1. a-MoO₃ with 4.1 OH/nm² (Mo native oxide model), reaction Ru(EtCp)2 → C14H17Ru* + H* (by C-H scission; Ru(EtCp)2 = bis(ethylcyclopentadienyl)ruthenium) at a full inhibitor layer of butanethiol (bound by BuSH + OH* → C4H9S* + H2O; 4.1 per nm²), in-plane cell area 1.46 nm²: HSE06-D3(BJ)//r²SCAN+rVV10 (remark: not checked against measurements; a higher saddle may lie on the way; a surface atom is drawn up, over an unknown barrier; from a constrained structure, not a true saddle; its electronic state is in doubt; one patch of a glass that a learned potential made) transition-state energy referenced to the reactants at infinite separation 1.27 eV, activation barrier from the adsorbed state 2.21 eV, ETS(inhibited) − ETS(uninhibited), each at its best site 1.27 eV
2. bare Cu(111), reaction [C6H6N]* + Hf(MeCp)2Me(OMe) → Me* + [C6H6N]Hf(MeCp)2(OMe) (Hf(MeCp)2Me(OMe) = methoxo(methyl)bis(methylcyclopentadienyl)hafnium) at a full inhibitor layer of aniline (bound by aniline → C6H6N* + ½ H2; 5.4 per nm²), less one molecule per cell,, 1.48 nm² cell: optB88-vdW//r²SCAN+rVV10 (remark: not checked against measurements; a surface atom is drawn up, over an unknown barrier; from a constrained structure, not a true saddle; the top may be a constrained point on the way into the layer) transition-state energy referenced to the reactants at infinite separation 1.23 eV
3. bare Ru(0001), reaction [C6H5O3P]H* + Ru(EtCp)2 → [C6H5O3P]Ru(EtCp)* + EtCpH (Ru(EtCp)2 = bis(ethylcyclopentadienyl)ruthenium) at a full inhibitor layer of phenylphosphonic acid (bound by PhPO3H2 → PC6H6O3* + ½ H2; 1.9 per nm²), 1.57 nm² cell: r²SCAN+rVV10 (remark: not checked against measurements; from a constrained structure, not a true saddle) transition-state energy referenced to the reactants at infinite separation 0.01 eV, activation barrier from the adsorbed state 1.26 eV
4. bare TiN(100), reaction [C6H6N]* + RuCpEt(CO)2 → Et* + [C6H6N]Ru(C5H5)(CO)2 (RuCpEt(CO)2 = dicarbonyl(cyclopentadienyl)(ethyl)ruthenium) at a full inhibitor layer of aniline (bound by aniline → C6H6N* + ½ H2; 4.5 per nm²), 1.78 nm² cell: r²SCAN+rVV10 (remark: not checked against measurements; from a constrained structure, not a true saddle) transition-state energy referenced to the reactants at infinite separation 5.68 eV, activation barrier from the adsorbed state 6.18 eV
5. a-SiO₂ with a surface OH coverage of 4.1 per nm², reaction [C7H5O2]* + MoO2Cl2 → Cl* + [C7H5O2]MoO2Cl at a full inhibitor layer of benzoic acid (bound by PhCOOH + OH* → C7H5O2* + H2O; 3.4 per nm²), in-plane cell area 1.45 nm²: ωB97M-V//r²SCAN+rVV10 (remark: not checked against measurements; a higher saddle may lie on the way; from a constrained structure, not a true saddle; one patch of a glass that a learned potential made; the slab has a lower form) transition-state energy referenced to the reactants at infinite separation 0.82 eV, activation barrier from the adsorbed state 1.36 eV
6. clean (110) facet of W, reaction Ru(EtCp)2 → Ru(EtCp)* + EtCp* (Ru(EtCp)2 = bis(ethylcyclopentadienyl)ruthenium) at a full inhibitor layer of aniline (bound by aniline → C6H6N* + ½ H2; 2.7 per nm²), in-plane cell area 1.48 nm²: optB88-vdW//r²SCAN+rVV10 (remark: not checked against measurements; a structure isn't fully relaxed; from a constrained structure, not a true saddle) transition-state energy referenced to the reactants at infinite separation 4.12 eV, activation barrier from the adsorbed state 5.29 eV, ETS(inhibited) − ETS(uninhibited), each at its best site 6.88 eV
7. clean (110) facet of Mo, reaction [C6H13S]* + MoO2Cl2 → Cl* + [C6H13S]MoO2Cl* at a full inhibitor layer of hexanethiol (bound by HexSH → C6H13S* + ½ H2; 5.9 per nm²), less one molecule per cell,, in-plane cell area 1.54 nm²: r²SCAN+rVV10 (remark: not checked against measurements; the reference layer relaxed to a lower form; the top may be a constrained point on the way into the layer) transition-state energy referenced to the reactants at infinite separation 0.14 eV
8. a-HfO₂ with a surface OH coverage of 6.7 per nm², reaction Hf(NMe2)4 → HfC8H24N4(H)* (in which the surface's O-H bond parts, with what it took from the surface in brackets; Hf(NMe2)4 = tetrakis(dimethylamido)hafnium) at a full inhibitor layer of (3-aminopropyl)triethoxysilane (bound by APTES + H* → SiC7H18NO2* + C2H6O; 1.7 per nm²), less one molecule per cell,, in-plane cell area 1.19 nm²: HSE06-D3(BJ)//r²SCAN+rVV10 (remark: not checked against measurements; from a constrained structure, not a true saddle; one patch of a glass that a learned potential made; the reference layer relaxed to a lower form) transition-state energy referenced to the reactants at infinite separation -1.18 eV, activation barrier from the adsorbed state 0.34 eV
9. wurtzite CoO(0001) with 5.7 bridging OH per nm² (a model of cobalt's native oxide), reaction O-H* + MoO2Cl2 → O-MoO2Cl* + HCl at a full inhibitor layer of 3-hexyne (bound by hexyne + H* → C6H11*; 2.8 per nm²), 1.40 nm² cell: rev-vdW-DF2//r²SCAN+rVV10 (remark: not checked against measurements; a higher saddle may lie on the way; an unconfirmed saddle; this method nearly closes the oxide's gap) transition-state energy referenced to the reactants at infinite separation 0.78 eV, activation barrier from the adsorbed state 1.26 eV, ETS(inhibited) − ETS(uninhibited), each at its best site 2.04 eV
10. a-Al₂O₃ with a surface OH coverage of 7.2 per nm², reaction O-[C5H10F3Si]* + MoO2Cl2 → O-MoOCl2(O[C5H10F3Si])* at a full inhibitor layer of (dimethylamino)dimethyl(3,3,3-trifluoropropyl)silane (bound by SiMe2(C2H4CF3)(NMe2) + H* → SiC5H10F3* + C2H7N; 1.8 per nm²), in-plane cell area 1.11 nm²: optB88-vdW//r²SCAN+rVV10 (remark: not checked against measurements; one patch of a glass that a learned potential made; the slab has a lower form) transition-state energy referenced to the reactants at infinite separation 0.55 eV, activation barrier from the adsorbed state 1.11 eV, energy of the adsorbed products relative to the separated reactants -0.62 eV
11. amorphous Si₃N₄ bearing 4.3 fluorine atoms and 4.3 NH groups per square nanometer, reaction Ru(EtCp)2 → Ru(EtCp)* + EtCp* (opening one of the surface's Si-N bonds; Ru(EtCp)2 = bis(ethylcyclopentadienyl)ruthenium), in-plane cell area 1.16 nm²: rev-vdW-DF2//r²SCAN+rVV10 (remark: r2SCAN+rVV10 missed its lab check on barriers; its edge-sharing tetrahedra may be unusually reactive; one patch of a glass that a learned potential made; the slab has a lower form) transition-state energy referenced to the reactants at infinite separation 2.12 eV
12. disordered RuO₂ layer on Ru(0001), with 3.8 OH per nm² (a model of ruthenium's native oxide), reaction Mo(NMe2)4 → C8H23MoN4* + H* (by C-H scission; Mo(NMe2)4 = tetrakis(dimethylamido)molybdenum), in-plane cell area 1.57 nm²: optB88-vdW//r²SCAN+rVV10 (remark: r2SCAN+rVV10 missed its lab check on barriers; its electronic state is in doubt; one patch of a glass that a learned potential made) transition-state energy referenced to the reactants at infinite separation -2.60 eV
13. OH-terminated a-WO₃ (4.1 OH/nm²) as a model for tungsten native oxide, reaction O-H* + MoO2Cl2 → O-MoO2Cl* + HCl at a full inhibitor layer of trimethoxy(propyl)silane (bound by Si(nPr)(OMe)3 + H* → SiC5H13O2* + CH4O; 2.0 per nm²), less one molecule per cell,, in-plane cell area 1.46 nm²: HSE06-D3(BJ)//r²SCAN+rVV10 (remark: not checked against measurements; from a constrained structure, not a true saddle; one patch of a glass that a learned potential made) transition-state energy referenced to the reactants at infinite separation -0.51 eV, activation barrier from the adsorbed state 0.38 eV, ETS(inhibited) − ETS(uninhibited), each at its best site -0.19 eV